Calculated properties

Crystal  Theory  Remark  Activation barrier relative to the adsorbed reactant [eV]
the reaction CH3C(C)C* → CH2C(C)C* + H* on Ru(10-15)  RPBE//rev-vdW-DF2  -  0.73
splitting of BHN(CH3)2* into co-products N(CH3)2* and BH* on the (321) face of molybdenum  rev-vdW-DF2  this method missed its lab check  0.88